DFT results

Within DFT (LDA), perovskite-phase KNbO3 (biaxially strained (111) film, ε = -2%, space group R3m) (remark: not checked against measurements) is found to have a deformation energy vs. the unstressed lattice of 50.0 meV per formula unit and a mean in-plane stress σ_∥ (tension positive) of -6.7 GPa. Within DFT-PBEsol, perovskite KTaO3 ((111) film at -2% biaxial strain, space group R-3m) (remark: not checked against measurements) is found to have a deformation energy vs. the unstressed lattice of 58.4 meV per formula unit and a mean in-plane stress σ_∥ (tension positive) of -7.5 GPa.